Q: What does harmonic transition-state theory on RPBE//rev-vdW-DF2 give for the reaction Mo(PhMe)2* → Mo(cyclo[C(CH2)CHCHCHCHCH])(PhMe)* + H* on Mo(110)?
A: The log10 of the forward rate constant in s⁻¹ (200 °C) is 9.1, the log10 of the forward rate constant in s⁻¹ (300 °C) is 9.8, the log10 of the forward rate constant in s⁻¹ (400 °C) is 10.3, the log10 of the backward rate constant in s⁻¹ (300 °C, per site at unit coverages) is -8.5 and the log10 of the reaction probability per collision from the gas (300 °C) is -7.5.

Q: What does harmonic transition-state theory on optB88-vdW//rev-vdW-DF2 give for the reaction Ni(dmap)2* + H* → Ni(dmap)* + Hdmap* on Ni/Si-terminated NiSi(111) (Hdmap: 1-dimethylamino-2-propanol, dmap: 1-dimethylamino-2-propoxide) (remark: the same calculation in rev-vdW-DF2 missed its lab check on barriers; the saddle is only one stage's, and another may be higher; DFT didn't follow the whole path)?
A: The log10 of the forward rate constant in s⁻¹ (200 °C, per site at unit coverages) is 1.9, the log10 of the forward rate constant in s⁻¹ (300 °C, per site at unit coverages) is 3.9, the log10 of the forward rate constant in s⁻¹ (400 °C, per site at unit coverages) is 5.3 and the log10 of the backward rate constant in s⁻¹ (300 °C, per site at unit coverages) is -10.2.

Task: estimate the harmonic transition-state theory on RPBE//rev-vdW-DF2 result for the dissociation of adsorbed CHCHCHCHC into adsorbed CHCCHCHC and H on Ru(10-11) (remark: the saddle is mainly another motion than the bond's breaking).
Answer: log10 of the forward rate constant in s⁻¹ (200 °C) 5.1, log10 of the forward rate constant in s⁻¹ (300 °C) 6.4, log10 of the forward rate constant in s⁻¹ (400 °C) 7.4 and log10 of the backward rate constant in s⁻¹ (300 °C, per site at unit coverages) 4.5

Q: What does harmonic transition-state theory on RPBE//rev-vdW-DF2 give for the reaction Al(hfac)(CH3)* → Al(hfac)* + CH3* on Rh(111) (hfac: hexafluoroacetylacetonate)?
A: The log10 of the forward rate constant in s⁻¹ (200 °C) is 4.2, the log10 of the forward rate constant in s⁻¹ (300 °C) is 5.6, the log10 of the forward rate constant in s⁻¹ (400 °C) is 6.5 and the log10 of the backward rate constant in s⁻¹ (300 °C, per site at unit coverages) is 12.4.